First-principles data

crystal, theory, remark, result
Cmcm TiSi2(010) on Fm-3m ThGe(100), r²SCAN+rVV10, -, work of separation 2.15 J/m²; closest atomic contact across the interface 2.40 Å; contact potential difference V_CPD 0.400 eV
P4/mmm FePt(100) on Pnma GdGaO3(001), r²SCAN+rVV10, this method failed a lab check: work of separation, work of separation 1.67 J/m²
Cc Cu₂SiS₃ (010) deposited on R3̄m Bi₂Te₃ (0001), r²SCAN+rVV10, -, work of separation 0.257 J/m²; closest atomic contact across the interface 2.87 Å; interface dipole potential 0.465 eV
P6₃/mmc Mg (0001) deposited on Pm3̄m ErMg (100), r²SCAN+rVV10, -, work of separation 1.65 J/m²; closest atomic contact across the interface 3.12 Å; contact potential difference V_CPD 0.790 eV